DFT results

At the r2SCAN level, Fe9Ca4O17 (C2) shows a ρ of 4.45 g/cm^3, an energy above the lowest-energy combination of other phases of 15 meV/atom, an E_coh of 5.39 eV per atom and a DOS at E_F of 0.18 per eV per atom.